First-principles data

formula & case & theory & remark & log10 of the unblocked reaction probability per gas-surface encounter at 300 °C (no blocking by the layer) \\
\hline
the reaction N2H4* → NH2NH* + H* on Mo(110) precovered with 6.2 Br per nm² & 1.12 nm² cell & harmonic transition-state theory on r2SCAN+rVV10//rev-vdW-DF2 & the same calculation in rev-vdW-DF2 missed its lab check on clean surfaces' barriers; any barrier to entering the layer is left out & 0.0 \\
the reaction Ru(C2H5)Cp(CO)2* → Ru(cyclo[CCHCHCHCH])(C2H5)(CO)2* + H* on Ru(0001) precovered with 5.0 C2H5 per nm² & 1.59 nm² cell & harmonic transition-state theory on RPBE//rev-vdW-DF2 & the layer rearranges into a higher form than its reference, and a lower one may exist; the search may have missed a lower arrangement of the layer; may be too fast, as any rise to the separated fragments isn't counted & -37.5 \\
Rh(CH2CHCH2)3* → Rh(CH2CHCH2)2(CH2CHCH)* + H* on Rh(111) with 5.1 × 10¹⁴ H atoms/cm² present beforehand & slab cell with a surface area of 1.57 nm² & harmonic transition-state theory on optB88-vdW//rev-vdW-DF2 & the same calculation in rev-vdW-DF2 missed its lab check on clean surfaces' barriers; any barrier to entering the layer is left out; may be too fast, as any rise to the separated fragments isn't counted & 0.0 \\